Compound	Space group	System	Theory	Remark	Result
YBiS<sub>2</sub>Se	P2/m, #10	-	rVV10	doubtful	m<sub>h</sub>* (harmonic average over directions) 0.427 m_0
ZnAl<sub>4</sub>As<sub>4</sub>S	R3m, #160	-	r²SCAN	-	V/N 22 Å³ per atom
Al2CO	R-3m	-	MACE-MPA-0 (machine-learned potential)	-	softest optical mode frequency at q = 0 (negative if unstable) 129.8 1/cm
HfTa<sub>3</sub>Nb<sub>2</sub>C<sub>6</sub>	P3m1, #156	-	revTPSS	-	DOS within ~0.4 eV of E<sub>F</sub> 0.309 states/eV per atom
InAlPSb	Pmc2<sub>1</sub>, #26	-	HSE06	doubtful: it includes the strain energy of another functional's geometry	formation energy per atom -0.3 eV/atom
Ba<sub>2</sub>Bi<sub>2</sub>O<sub>5</sub>	P2<sub>1</sub>/c, #14	-	LDA	-	formation energy per atom -2.3 eV/atom
LaZn5P	P4/mmm	on the lattice of LaPd5P	HSE06	-	DOS within ~0.2 eV of E<sub>F</sub> 0.391 states/eV per atom
Sr<sub>4</sub>Ir<sub>4</sub>CdInSi<sub>2</sub>	I4mm, #107	-	r²SCAN	-	DOS within ~0.4 eV of E<sub>F</sub> 0.375 states/eV per atom; Γ-point frequency of the computational cell's topmost phonon branch 382.7 1/cm; Sr<sub>2</sub>Ir<sub>2</sub>InSi–Sr<sub>2</sub>Ir<sub>2</sub>CdSi mixing energy (P4mm endmembers as reference) 0.793 meV atom⁻¹